{"formula": "tetragonal SnSrO3", "sg": "I4/mcm, #140", "xc": "HSE06", "theoretical band gap [eV]": 3.48, "lab value": "SnSrO3 (perovskite, Pnma): optical gap 4.06 eV"}
{"formula": "Ag2CuAsO4", "sg": "P1", "xc": "DD-r2SCANH with spin-orbit coupling", "theoretical band gap [eV]": 1.29}
{"formula": "hexagonal CdSe", "xc": "HSE06", "theoretical band gap [eV]": 1.53, "lab value": "band gap 1.7 eV (300 K)"}
{"formula": "GeSi53", "sg": "F-43m, #216", "xc": "HSE06", "theoretical band gap [eV]": 1.13}